{"formula": "ZnBe2S3", "sg": "No. 36", "xc": "r2SCAN+rVV10", "density ρ [g/cm^3]": 3.13, "energy above the convex hull of competing phases [meV per atom]": 12, "cohesive energy E_c [eV/atom]": 4.25}
{"formula": "AgAu5", "sg": "C2/m", "case": "(001) surface", "xc": "DFT-r2SCAN", "surface energy σ [J/m^2]": 0.9}
{"formula": "Ti2AuBe2", "sg": "No. 127", "xc": "DFT-r2SCAN", "bulk modulus [GPa]": 150}
{"formula": "CaAl4O7", "sg": "No. 15", "xc": "the study of doping limits (r2SCAN, against HSE06's band edges)", "n-type doping limit (E_CBM − E_F) [eV]": -0.37, "p-type doping limit relative to the valence band maximum [eV]": 1.04}